Within r2SCAN, CdIn2PbAs4 (space group I-42m) is found to have a formation energy of -0.23 eV per atom.
Within r2SCAN, Cs3RbN6Br2 (space group P4) is found to have a formation energy of -0.83 eV per atom.
Ba3MoO6 (space group C2/m) (+1% biaxial strain in the (010) plane) was studied in r2SCAN, where its static dielectric constant equals 36.8.
Within PBEsol, Y2PtP (space group Amm2) is found to have a phonon-limited resistivity at 300 K of 31.3 μΩ cm.
Within HSE06, AgNO3 (space group R-3c) is found to have a computed smallest direct gap of 3.877 eV.
chalcopyrite MgGeP2 was studied in r2SCAN, where its volume equals 22.0 Å³ per atom.
Within r2SCAN, ordered LaSn0.25Ge0.75 (space group Cm) (-3% biaxial strain in the (010) plane) (remark: without LO-TO splitting) is found to have a highest zone-center phonon of 173 cm⁻¹.
TiSnSe4 (space group C2/m) (+1.2% biaxial strain in the (100) plane) was studied in r2SCAN+D3(BJ), where its volume equals 24.4 Å³ per atom.
Within PBEsol, Sn2Si3C3 (space group Pm) (+0.5% biaxial strain in the (100) plane) is found to have a volume of 15.0 Å³ per atom.
Within SCAN+rVV10, Rb2HgGeSe4 (space group I-42m) is found to have a computed band gap of 1.73 eV.
Na3P (space group P6/mmm) was studied in HSE06, where its computed smallest direct gap equals 0.880 eV.
Within SevenNet-l3i5 (machine-learned potential), Y2BiTe (space group R-3m) is found to have a bulk modulus of 53 GPa.
Within HSE06, Li2PbGeS3Se (space group Cm) (+2% biaxial strain in the (010) plane, other dimensions held) is found to have a computed band gap of 2.76 eV.
Within SCAN, BeMg3Te4 (space group P-43m) (remark: doubtful: it includes the strain energy of another functional's geometry) is found to have a formation energy of -0.82 eV per atom.
MgYSiGe2 (space group P3m1) was studied in r2SCAN, where its density equals 4.438 g/cm³, its mean distance to the nearest neighbour equals 2.658 Å, its lattice constant a equals 4.336 Å, its lattice constant c equals 6.585 Å and its mean distance from the Si site to its 4 nearest neighbours equals 2.591 Å.
RbBeCl3 (space group Cmc21) (+0.8% uniaxial strain along [001]) was studied in PBEsol, where its static dielectric constant equals 5.8.